Calculated properties

harmonic transition-state theory on RPBE//rev-vdW-DF2 predicts that the reaction N2H4* → 2 NH2* on Mo(110) precovered with 1.1 PhEt per nm² (1.75 nm² cell, PhEt: ethylbenzene) has a log₁₀ of the forward rate constant kf (s⁻¹) at 200 °C of 10.9, a log₁₀ of the forward rate constant kf (s⁻¹) at 300 °C of 11.4, a log₁₀ of the forward rate constant kf (s⁻¹) at 400 °C of 11.7 and a log₁₀(k_−1/s⁻¹), reverse step, per site with θ = 1 for each reacting adsorbate, T = 300 °C of -12.7.
harmonic transition-state theory on r2SCAN+rVV10//rev-vdW-DF2 gives the reaction Ru(cyclo[CH2CHCHCHCHCH])(C6H6)* → Ru(C6H6)* + cyclo[CH2CHCHCHCHCH]* on Ru(10-15) (remark: the same calculation in rev-vdW-DF2 missed its lab check on barriers) a log₁₀ of the forward rate constant kf (s⁻¹) at 200 °C of 7.1, a log₁₀ of the forward rate constant kf (s⁻¹) at 300 °C of 8.2, a log₁₀ of the forward rate constant kf (s⁻¹) at 400 °C of 8.9 and a log₁₀(k_−1/s⁻¹), reverse step, per site with θ = 1 for each reacting adsorbate, T = 300 °C of 2.9.
harmonic transition-state theory on RPBE//rev-vdW-DF2 predicts that CHCO* dissociation into CH* and CO* on Rh(211) has a log₁₀ of the forward rate constant kf (s⁻¹) at 200 °C of 10.8, a log₁₀ of the forward rate constant kf (s⁻¹) at 300 °C of 11.3, a log₁₀ of the forward rate constant kf (s⁻¹) at 400 °C of 11.7 and a log₁₀(k_−1/s⁻¹), reverse step, per site with θ = 1 for each reacting adsorbate, T = 300 °C of 0.7.